First-principles data

With r2SCAN meta-GGA, we obtain for an O atom (bonded to 2 In and 1 Ga; 3.65 Å from the defect) at interstitial H (charge +1; as a hydroxyl; nearest metals In at 2.3 Å, Ga at 2.4 Å, In at 2.5 Å, Ga at 2.6 Å and Ga at 2.9 Å) in non-crystalline InGaZnO4 (remark: such values missed their lab check; a learned potential made the glass) a ¹⁷O NMR quadrupolar coupling parameter C_Q of 4.09 MHz and an asymmetry parameter η of the electric field gradient tensor of 0.13.